Computed values

Crystal, lab value, Functional, Remark, Result
Sr0.5Ca0.5TiO3/KTaO3 on AgNbO3(001), -, a dielectric-dependent hybrid+SOC, this method failed a lab check: barrier for electrons, electron barrier from the first layer into the second -0.236 eV
InAs/AlAs0.1875Sb0.8125 heterojunction on AlAs0.1875Sb0.8125(001), -, HSE06+SOC, -, electron barrier from the first layer into the second 1.29 eV; hole barrier from the first layer into the second -0.104 eV; calculated first layer's gap 0.307 eV; calculated second layer's gap 1.49 eV
In0.5Al0.4375Ga0.0625As/In0.5Al0.4375Ga0.0625As0.875Sb0.125 heterojunction on InP(001), -, HSE06+SOC, -, electron barrier from the first layer into the second -0.0141 eV; hole barrier from the first layer into the second -0.214 eV; calculated first layer's gap 1.30 eV; calculated second layer's gap 1.07 eV
In0.1875Al0.8125N/Al0.125Ga0.875N heterojunction on ZnO(0001), -, HSE06+SOC, -, electron barrier from the first layer into the second -0.234 eV; calculated second layer's gap 3.25 eV
GaP/Al0.0625Ga0.9375As0.25P0.75 heterojunction on GaP(001), -, HSE06+SOC, -, electron barrier from the first layer into the second -0.0463 eV; hole barrier from the first layer into the second -0.179 eV; calculated first layer's gap 2.22 eV; calculated second layer's gap 1.99 eV
CaHfO3/YScO3 heterojunction on KTaO3(001), -, a dielectric-dependent hybrid+SOC, this method failed a lab check: barrier for electrons, electron barrier from the first layer into the second 0.386 eV
InAs/AlSb on InAs(001), "the interface of AlSb with InAs: conduction band offset = 1.35 eV (in size), valence band offset = 0.18 eV (AlSb's edge is the higher, (001) face)", HSE06+SOC, -, electron barrier from the first layer into the second 1.35 eV; hole barrier from the first layer into the second -0.231 eV; calculated first layer's gap 0.300 eV; calculated second layer's gap 1.42 eV
GaSb/AlSb heterojunction on GaAs0.3Sb0.7(110), "the interface of GaSb with AlSb: conduction band offset = 0.487 eV (AlSb's edge is the higher, 300 K), valence band offset = 0.4 eV (GaSb's edge is the higher, superlattice)", HSE06+SOC, -, electron barrier from the first layer into the second -0.0342 eV; hole barrier from the first layer into the second 0.408 eV; calculated first layer's gap 0.572 eV; calculated second layer's gap 0.946 eV
β-Al1.5In0.5O3/β-Al0.5Ga1.5O3 heterojunction on β-Ga2O3(001), -, a dielectric-dependent hybrid+SOC, -, electron barrier from the first layer into the second -0.394 eV; calculated first layer's gap 6.11 eV; calculated second layer's gap 5.39 eV
β-Ga2O3/β-Al0.75In0.25GaO3 heterojunction on β-Al0.75In0.25GaO3(001), -, a dielectric-dependent hybrid+SOC, -, electron barrier from the first layer into the second 0.428 eV; calculated first layer's gap 5.04 eV; calculated second layer's gap 5.50 eV
Si0.34375Ge0.65625/Si0.90625Sn0.09375 on Si(001), -, HSE06+SOC, -, electron barrier from the first layer into the second -0.270 eV; calculated first layer's gap 0.668 eV; calculated second layer's gap 0.693 eV
GaAs/ZnS0.0625Se0.9375 on GaAs(110), -, HSE06+SOC, this method failed a lab check: barrier for electrons, electron barrier from the first layer into the second 0.0542 eV
β-Al0.25In0.25Ga1.5O3/β-Al1.5In0.5O3 heterojunction on β-Ga2O3(010), -, a dielectric-dependent hybrid+SOC, -, electron barrier from the first layer into the second 0.806 eV; calculated first layer's gap 5.02 eV; calculated second layer's gap 6.08 eV
In0.375Al0.4375Ga0.1875Sb/AlSb heterojunction on In0.375Al0.4375Ga0.1875Sb(001), -, HSE06+SOC, -, electron barrier from the first layer into the second 0.208 eV; hole barrier from the first layer into the second 0.195 eV; calculated first layer's gap 0.897 eV; calculated second layer's gap 1.30 eV
In0.6875Ga0.3125P/Al0.6875Ga0.3125As heterojunction on Al0.6875Ga0.3125As(110), -, HSE06+SOC, -, electron barrier from the first layer into the second 0.258 eV; hole barrier from the first layer into the second 0.0189 eV; calculated first layer's gap 1.69 eV; calculated second layer's gap 1.97 eV
Al0.125Ga0.875P/Al0.5Ga0.5P on GaP(001), -, HSE06+SOC, -, electron barrier from the first layer into the second -0.238 eV; hole barrier from the first layer into the second 0.220 eV; calculated first layer's gap 2.23 eV; calculated second layer's gap 2.21 eV